Calculated properties

We ran DFT-LDA on ZrTiSe$_4$ (space group P2/m, no. 10) (remark: doubtful: it includes the strain energy of another functional's geometry) and found that its alloy formation enthalpy from the P$\bar{3}$m1 parent compounds TiSe$_2$ and ZrSe$_2$ is 23.20 meV per atom.